Calculated properties

Ba₇Cu₂Bi (001) (space group Cmc2₁)
functional: RPBE
remark: relaxed again to a volume 10% larger than its try's
RPBE ΔE_ads(*N): -1.33 eV

Be₂Al₃As₃Te₂ (100) (space group Imm2)
functional: RPBE
RPBE ΔE_ads(*N): 0.46 eV

VNi₁₂CuZn₂ (101) (space group P4/mmm)
functional: RPBE
RPBE ΔE_ads(*N): -0.65 eV

Sm2HfN3 (space group P-3m1), (10-12) surface
functional: RPBE
RPBE ΔE_ads(*N): 0.35 eV

Co₁₆B₁₅ (111̄) (space group Cm), slab: large
functional: RPBE
RPBE ΔE_ads(*N): -0.80 eV
RPBE ΔE_ads(*O): -1.15 eV
nitrogen adsorption energy minus oxygen adsorption energy calculated with the RPBE functional: 0.36 eV

SrY₃GaS₃ (100) (space group Pm3̄m)
functional: RPBE
RPBE ΔE_ads(*N): 0.16 eV

Rh₄Pt₂Be₅ (001) (space group I4mm)
functional: RPBE
RPBE ΔE_ads(*N): -0.59 eV
RPBE ΔE_ads(*O): 0.52 eV
nitrogen adsorption energy minus oxygen adsorption energy calculated with the RPBE functional: -1.12 eV

Zr₅C₄N (101̄10) (space group R3̄m)
functional: RPBE
RPBE ΔE_ads(*N): -0.24 eV

ScCo₃B (111) (space group Pm3̄m)
functional: RPBE
RPBE ΔE_ads(*N): -1.70 eV

Sc₂CoNi₂Si (101) (space group Amm2)
functional: RPBE
RPBE ΔE_ads(*N): -1.21 eV

ZrFeSi (101) (space group Pnma)
functional: RPBE
RPBE ΔE_ads(*N): -1.98 eV

Sc₂Co₂In (201) (space group P4/mbm)
functional: RPBE
RPBE ΔE_ads(*N): -1.12 eV

Hf₄C₃N (100) (space group Pm3̄m)
functional: RPBE
RPBE ΔE_ads(*N): 0.21 eV

PrOs2B2 (space group Fddd), (111) surface
functional: RPBE
RPBE ΔE_ads(*N): -0.87 eV

OsIr₂ (001) (space group Cmcm)
functional: RPBE
RPBE ΔE_ads(*N): -0.30 eV
RPBE ΔE_ads(*O): 0.62 eV
nitrogen adsorption energy minus oxygen adsorption energy calculated with the RPBE functional: -0.92 eV

LaIr2 (space group Fd-3m), (111) surface, slab: large
functional: RPBE
RPBE ΔE_ads(*N): -0.77 eV
RPBE ΔE_ads(*O): -1.30 eV
nitrogen adsorption energy minus oxygen adsorption energy calculated with the RPBE functional: 0.53 eV

ZrTc₄Ge₂ (space group P4₂/mnm)
functional: RPBE
remark: −0.77 eV on another face
RPBE ΔE_ads(*N): -1.11 eV